crystal; space group; method; ΔEf [eV per atom]
Mo₂N₃W; No. 193; DFT (r2SCAN); -0.40